Simulation summary

hydroxylated hexagonal La2O3(0001) surface at a coverage of 10.0 OH nm⁻², surface O atom (bonded to 2 H and 2 La; donating an H bond to O; 0.1 Å above the adsorbate-free surface's top heavy atom) beside reacted SiMe3Cl (split into C3H9Si (on O) and Cl (on La)), surface concentration Γ = 0.83 nm⁻² / HSE06 ΔSCF on r2SCAN+rVV10 geometries (remark: its lab check passed, but had no case like this; one of several forms of this termination; the surface is metastable, as it has a lower form; other products may be lower; a little less sure, as it converged slowly) / core-level O 1s binding energy (from the vacuum level of the adsorbate-free surface, calibrated to one measured line) 536.82 eV